First-principles data

DFT (PBEsol) run on C14 Laves phase URe₂, +3% uniaxial strain along [0001] (remark: doubtful) finished: strain energy = 8.479 meV/atom
CHGNet 0.3.0 (machine-learned potential) run on monoclinic Pt₃Si, -0.75% biaxial strain in the (001) plane finished: strain energy = 0.645 meV/atom, average in-plane normal stress (+ tensile, − compressive) = -0.882 GPa